Computed values

crystal, space group, method, result
Zn15CdCu20Mg3Ca, R3m, r²SCAN, density 7.73 g/cm³; energy above competing phases 105 meV/atom; cohesive energy 2.74 eV/atom; states at Fermi level 0.22 per eV per atom
Ba4Bi3F4, I4/mmm, r2SCAN+rVV10, energy of formation -2.67 eV/atom
Co2BeO4, P63mc, r2SCAN+U+rVV10, lattice thermal conductivity along a at 300 K by the Boltzmann equation in r2SCAN+U 66.19 W/(m K); lattice thermal conductivity along b at 300 K by the Boltzmann equation in r2SCAN+U 66.19 W/(m K); lattice thermal conductivity along c at 300 K by the Boltzmann equation in r2SCAN+U 65.05 W/(m K); share of the heat-carrying phonons' scattering that is by four-phonon collisions at 300 K by the Boltzmann equation in r2SCAN+U 1.0 %; free path beyond which half of the heat is carried at 300 K by the Boltzmann equation in r2SCAN+U 147.0 nm; mean lattice thermal conductivity with one isotope of each element at 300 K by the Boltzmann equation in r2SCAN+U 66.04 W/(m K)
(1 1 1)-oriented In2Zr6N surface, Fm-3m, r²SCAN, surface energy 1.54 J/m2